Calculated properties

We ran DFT-HSE06 on a vacancy of Zn in wurtzite ZnO in P63mc (in its lowest form at each charge) (remark: not checked against measurements) and found that its relaxation volume in charge state 0 is 4.7 Å³, its biaxial strain coefficient of the formation energy, (001) plane, tensile strain positive, charge state q = 0 is -42 meV/%, its lowest slope of formation energy vs. tensile strain among defect orientations, uniaxial stress along [100], charge 0 is -17 meV/% and its dE_f/dε for uniaxial stress ∥ [100] (ε > 0 in tension, q = 0, max. over orientations) is -9 meV/%.
When Ge on In's site with added H near the interface of amorphous HfO2 on amorphous In2O3 (3.1 Å into the amorphous In2O3 from interface 1) is calculated with DFT-r2SCAN (remark: one site in one model; this method missed its lab check), the d(O-H), q = +4 is 0.978 Å, the harmonic O–H stretching wavenumber in charge state +4 is 3510 cm⁻¹, the O-H stretch wavenumber with anharmonic correction, charge +4 is 3278 cm⁻¹, the harmonic O-D stretch wavenumber at charge state +4 is 2556 cm⁻¹ and the anharmonic O–D stretching-mode wavenumber (q = +4) is 2433 cm⁻¹.
When NiSi in Pnma (MnP-type phase, lattice parameters b < a < c, shear deformation in the (100)[010] system with relaxation of the other stresses) is calculated with RPBE (remark: the same calculation in r2SCAN missed its lab check; the structure may change to another form before the highest stress; not well converged with the k-mesh, so an early peak may not be real), the ideal shear strength (first maximum of the true stress) is 11.9 GPa.
We ran r2SCAN+rVV10 on an anatase cell of 8 TiO2 units in which calcium replaces 1 of the titanium atoms and 1 oxygen atom is missing (stress-free, lowest-energy arrangement identified) (remark: this method missed its lab check; the anatase cell is probably only metastable; these methods wrongly put other TiO2 phases below rutile) and found that its relative phase energy E − E(rutile) is -40.8 meV per formula unit.
When TiO2 in the rutile structure with Ga on 2 of the Ti sites and 1 O site left vacant in 8 formula units (lowest-energy arrangement considered, 0% biaxial epitaxial strain, (001) film, space group Cm, No. 8, ideal rutile axes ordered a ≤ b) is calculated with r2SCAN+rVV10 (remark: not checked against measurements; from finite fields, so perhaps 2-3% low), the ε∞ along a is 5.36, the relative permittivity at optical frequencies for E ∥ b is 5.36 and the ε∞ along c is 6.17.
We ran r2SCAN+rVV10 on the reaction [O]* + Ru(tmm)(CO)3 → [O]Ru(tmm)(CO)2* + CO (Ru(tmm)(CO)3 = tricarbonyl(trimethylenemethane)ruthenium) at a full inhibitor layer of acetic acid (bound by AcOH → C2H3O* + O* + ½ H2; 3.9 per nm²), less one molecule per cell, on pristine Mo(110) (1.54 nm² periodic slab model) (remark: not checked against measurements; from a constrained structure, not a true saddle; the top may be a constrained point on the way into the layer) and found that its saddle-point energy relative to the isolated reactants is -0.09 eV.
When the reaction Si* + iPrOH(g) → Si(OiPr)* + H* (on O) at a top Si atom (originally bonded to 4 O) on a-SiO2, 1.4 free OH per square nanometre (in-plane supercell area: 1.45 nm2) is calculated with HSE06-D3(BJ)//r2SCAN+rVV10 (remark: not checked against measurements; one patch of a glass that a learned potential made; the site is in a strained three-membered ring; the surface is metastable, as it has a lower form), the reaction energy ΔE for taking up the ligand is -2.06 eV.
We ran optB88-vdW//rev-vdW-DF2 on the reaction Co(CH3N(CH3)CH2CHN(CH3)CH3)Cl* → Co(CH3N(CH3)CH2CHN(CH3)CH3)* + Cl* on Co(0001) (remark: the same calculation in rev-vdW-DF2 missed its lab check) and found that its ETS − EIS, with the adsorbed reactant as initial state is 0.12 eV.
We ran ωB97M-V//ωB97X-D3(BJ) on the gas-phase dissociation HfCp2Br2⁺ → HfCp2Br + Br⁺ (remark: not checked against measurements) and found that its 0 K dissociation energy is 7.22 eV.
When the formation of the CO⁺/Rh(PF3)⁻ ion pair in electron collisions with free Rh(CO)(PF3) molecules is calculated with r2SCAN-D4//ωB97X-D3(BJ) (remark: not checked against measurements), the thermochemical threshold at 0 K is 14.27 eV.
When a Si vacancy in zinc-blende SiGe (ordered compound, not a random alloy, M_tot(q = -1) = 3 μB, M_tot(q = -2) = 2 μB) is calculated with DFT-r2SCAN (remark: the spin is unsure), the generalised configuration coordinate offset ΔQ between the -1 and -2 charge states is 2.68 amu^½ Å and the largest atom displacement on changing charge state, -1/-2 is 0.13 Å.
We ran r2SCAN+rVV10 on one Zn atom on a free-standing trigonal-prismatic (1H) WSe2 monolayer missing two adjacent Se atoms from its upper face (remark: this method missed its lab check) and found that its binding energy at the global-minimum site with respect to the free atom, positive if bound is 0.97 eV, its saddle-point energy for permeation relative to the free atom is 1.93 eV, its most favourable site energy per Zn atom relative to bulk Zn is 0.71 eV, its E_f of the penetration transition state (μ_Zn = bulk Zn) is 3.62 eV, its energy at the global minimum site vs. adatom on the pristine sheet is -0.79 eV and its energy relative to an adatom on the pristine sheet at the transition state for passing through is 2.12 eV.
When [Cu(C4H3O6)(H2O)3]− in water (square pyramidal, doublet, ligand bound by 1 alcohol O and 1 carboxyl O, protonated at alcohol O; ligand, in any protonation state: L-tartrate) is calculated with B3LYP-D4/C-PCM with no outer waters, the highest harmonic frequency is 3840 cm⁻¹.
When the gas-phase dissociation FeOBr2 → FeOBr + Br is calculated with r2SCAN-D4//ωB97X-D3(BJ) (remark: not checked against measurements; the double hybrid and the other functionals disagree), the energy required to break the bond at T = 0 K is 2.39 eV.
We ran dielectric-dependent range-separated hybrid r2SCAN on free-standing monolayer SnO and found that its calculated Eg is 5.62 eV.
We ran HSE06 on r2SCAN geometries on an O atom (bonded to 3 In and 1 Zn at 1.97 to 2.27 Å) in amorphous InGaZnO4 (cooled at 3 K/ps) (defect-free, quenched sample 4) (remark: such values missed their lab check; a learned potential made the glass; the sign means little, as η is near 1) and found that its nuclear quadrupole coupling constant C_Q of ¹⁷O is 2.40 MHz.